DFT results

## PbSnO2S [P4/mmm, No. 123]
DFT-r2SCAN results
remark: doubtful
density of states within about 0.2 eV of the Fermi energy: 0.023 states/eV per atom

## Sn3Sb2 [Pn-3m], +2% biaxial strain in the (001) plane
DFT-r2SCAN results
remark: doubtful: the k-mesh, or the interpolation on it, may be too coarse
density of states within about 0.2 eV of the Fermi energy: 0.360 states/eV per atom